With r²SCAN, we obtain for an O atom (bonded to 2 Ga and 1 Zn; 3.86 Å from the defect) at an O vacancy holding two H (charge +2; as one H on metal and a hydroxyl; the missing O was bonded to 1 In, 1 Ga and 1 Zn; nearest metals Zn at 1.9 Å, In at 2.1 Å, Ga at 2.7 Å, Zn at 3.4 Å and Zn at 3.4 Å) in a-InGaZnO<sub>4</sub> (low density, 5.53 g/cc) (remark: such values missed their lab check; a learned potential made the glass) an oxygen-17 quadrupolar coupling C_Q of 5.01 MHz and a η (EFG) of 0.59.